With DFT (r2SCAN), we obtain for LiMg4Ru2H13 (P63/mmc) a formation energy per atom of -0.4 eV per atom. Calculations on Hg5SeS4 (P3m1) with r2SCAN+rVV10 yield a formation energy per atom of -0.2 eV per atom. With r2SCAN+U, we obtain for Ga2V2O7 (C2/c) a formation energy per atom of -2.3 eV per atom. With DFT (r2SCAN), we obtain for RbTmO2 (R-3m) a formation energy per atom of -3.0 eV per atom. Calculations on NiHfF6 (R-3) with r2SCAN+U yield a formation energy per atom of -3.4 eV per atom. With DFT (r2SCAN), we obtain for CdZn4Se4S (Imm2) a formation energy per atom of -0.8 eV per atom. With DFT (r2SCAN), we obtain for CuU3O10 (P-1) a formation energy per atom of -2.9 eV per atom. Calculations on BaPt(SO4)2 (C2/m) with DFT (r2SCAN) yield a formation energy per atom of -1.7 eV per atom. With DFT (r2SCAN), we obtain for Zr(PO4)F (C2/c) a formation energy per atom of -3.2 eV per atom. With r2SCAN+U, we obtain for Ba2WF8 (C2/m) a formation energy per atom of -3.5 eV per atom. With DFT (r2SCAN), we obtain for Ba2Ag(BO3)2 (C2/m) a formation energy per atom of -2.5 eV per atom. Calculations on NaErO2 (C2/c) with DFT (r2SCAN) yield a formation energy per atom of -3.1 eV per atom. With DFT (r2SCAN), we obtain for alpha-AgVO3 a formation energy per atom of -1.8 eV per atom. Calculations on FeSb2O6 (P42/mnm) with r2SCAN+U yield a formation energy per atom of -1.7 eV per atom. With r2SCAN+U+rVV10, we obtain for VO(OH)2 (C2/c) a formation energy per atom of -1.8 eV per atom. With DFT (r2SCAN), we obtain for CeMnAsO (P4/nmm) a formation energy per atom of -2.1 eV per atom.